Calculated properties

Calculations on Sn2Ag3Pd3 (Pmm2, no. 25) with MACE-MPA-0 (machine-learned potential) yield an energy of formation of -0.25 eV/atom. With PET-OMAD-S (machine-learned potential), we obtain for WTi3Si8 (Amm2, no. 38) an energy of formation of -0.53 eV/atom.